First-principles data

Crystal & Case & Method & Remark & Result \\
\hline
organosilicate glass (SiCOH) with one methyl group to each Si (modelled as Si22C22O33H66) & reaction Si-O + H2S → Si-SH + H-O of one molecule with one Si-O bond, at one 1.61 Å bond picked as typical, with the attacked Si bonded to 3 O and 1 C, and the leaving O to 2 Si at an angle of 149° to the bond & PBE0-D3(BJ) on r2SCAN+rVV10 geometries & the glass is a bond-switching model & theoretical gap of the cell at Γ (before the molecule comes) 7.60 eV; theoretical gap of the cell at Γ (with the molecule beside it, before it reacts) 7.13 eV; theoretical gap of the cell at Γ (in the product) 7.19 eV \\
As$_{2}$Se$_{3}$ glass & reaction As-As + HCl → As-Cl + H-As of one molecule with one As-As bond, typical homopolar bond of 2.52 Å, target As with 2 Se and 1 As neighbours, departing As with 2 Se and 1 As making 93° and 106° with the bond & PBE0-D3(BJ) on r2SCAN+rVV10 geometries & a learned potential made the glass & theoretical gap of the cell at Γ (before the molecule comes) 2.58 eV; theoretical gap of the cell at Γ (with the molecule beside it, before it reacts) 2.56 eV; theoretical gap of the cell at Γ (in the product) 2.62 eV \\
amorphous Al3O3N & reaction Al-N + HCl → Al-Cl + H-N of one molecule with one Al-N bond, at one 1.97 Å bond picked as typical, with the attacked Al bonded to 3 O and 2 N, and the leaving N to 4 Al at angles of 88°, 98° and 124° to the bond & PBE0-D3(BJ) on r2SCAN+rVV10 geometries & a learned potential made the glass; the molecule falls apart with no barrier & theoretical gap of the cell at Γ (in the product) 4.46 eV \\
BSG dielectric containing four boron atoms per 15 silicon atoms (represented by Si$_{30}$B$_{8}$O$_{72}$) & reaction Si-O + HCl → Si-Cl + H-O of one molecule with one Si-O bond, at a typical Si–O–Si linkage of 130°, breaking bond 1.62 Å, target Si bonded to 4 O, leaving O to 2 Si & PBE0-D3(BJ) on r2SCAN+rVV10 geometries & the glass is a bond-switching model; the highest of 2 saddles & theoretical gap of the cell at Γ (at the transition state) 7.61 eV \\
amorphous TiO2 & reaction Ti-O + CH3OH → Ti-OCH3 + H-O of one molecule with one Ti-O bond, at one 1.95 Å bond picked as typical, with the attacked Ti bonded to 6 O, and the leaving O to 3 Ti at angles of 107° and 135° to the bond & r2SCAN+rVV10 & a learned potential made the glass; the attacked bond doesn't fully break & theoretical gap of the cell at Γ (in the product) 2.98 eV \\
amorphous Nb2O5 & reaction Nb-O + HBr → Nb-Br + H-O of one molecule with one Nb-O bond, at one 3.39 Å bond picked for a low transition state, with the attacked Nb bonded to 5 O, and the leaving O to 2 Nb at angles of 113° and 134° to the bond & PBE0-D3(BJ) on r2SCAN+rVV10 geometries & a learned potential made the glass; the molecule falls apart with no barrier; the attacked bond doesn't fully break & theoretical gap of the cell at Γ (in the product) 3.98 eV \\
MgSiO$_{3}$ glass & reaction Si-O + HCl → Si-Cl + H-O of one molecule with one Si-O bond, one reaction site chosen for a low transition state: 1.63 Å bond, attacked Si 4-fold coordinated by O, leaving O linked to 1 Si and 2 Mg, making angles of 113° and 127° with the bond & PBE0-D3(BJ) on r2SCAN+rVV10 geometries & a learned potential made the glass; the molecule falls apart with no barrier; the attacked bond doesn't fully break & theoretical gap of the cell at Γ (in the product) 6.27 eV \\
Hf$_{2}$Si$_{2}$O$_{5}$N$_{2}$ glass & reaction Hf-N + H2 → Hf-H + H-N of one molecule with one Hf-N bond, for one representative 2.41 Å Hf–N bond, attacked Hf coordinated by 5 O and 3 N, leaving N by 2 Si and 2 Hf, at 90°, 97° and 129° to the breaking bond & PBE0-D3(BJ) on r2SCAN+rVV10 geometries & a learned potential made the glass; the attacked bond doesn't fully break; the product is barely a minimum & theoretical gap of the cell at Γ (at the transition state) 5.01 eV \\
hydrogenated amorphous silicon carbide (SiC:H) with 42% H (modelled as Si40C44H60) & reaction Si-C + H2S → Si-SH + H-C of one molecule with one Si-C bond, at one 1.88 Å bond picked as typical, with the attacked Si bonded to 4 C, and the leaving C to 2 H and 2 Si at angles of 107°, 108° and 111° to the bond & PBE0-D3(BJ) on r2SCAN+rVV10 geometries & the glass is a bond-switching model & theoretical gap of the cell at Γ (before the molecule comes) 4.32 eV; theoretical gap of the cell at Γ (with the molecule beside it, before it reacts) 4.32 eV; theoretical gap of the cell at Γ (at the transition state) 3.37 eV; theoretical gap of the cell at Γ (in the product) 4.37 eV \\
GeSe$_{2}$ glass & reaction Se-Se + HCl → Se-Cl + H-Se of one molecule with one Se-Se bond, at a representative 2.35 Å bond whose attacked Se binds 1 Se and 1 Ge and whose leaving Se binds 1 Se and 1 Ge at 96° to the bond & r2SCAN+rVV10 & a learned potential made the glass & theoretical gap of the cell at Γ (before the molecule comes) 1.29 eV; theoretical gap of the cell at Γ (with the molecule beside it, before it reacts) 1.36 eV \\
amorphous SiO2 with one OH group to six Si (modelled as Si36O75H6) & reaction Si-OH + HBr → Si-Br + H2O of one molecule with one Si-OH bond, at one 1.62 Å bond picked for a low transition state, with the attacked Si bonded to 4 O, and the leaving O to 1 H and 1 Si at an angle of 124° to the bond & PBE0-D3(BJ) on r2SCAN+rVV10 geometries & the glass is a bond-switching model & theoretical gap of the cell at Γ (before the molecule comes) 8.32 eV; theoretical gap of the cell at Γ (with the molecule beside it, before it reacts) 7.66 eV; theoretical gap of the cell at Γ (at the transition state) 6.45 eV; theoretical gap of the cell at Γ (in the product) 7.67 eV \\
InGaZnO$_{4}$ glass & reaction Ga-O + HCl → Ga-Cl + H-O of one molecule with one Ga-O bond, one scissile bond of 1.91 Å chosen for a low-energy transition state and product, 5 O around the attacked Ga, 3 Ga around the leaving O at 125° and 131° to the scissile bond & PBE0-D3(BJ) on r2SCAN+rVV10 geometries & a learned potential made the glass & theoretical gap of the cell at Γ (before the molecule comes) 3.42 eV \\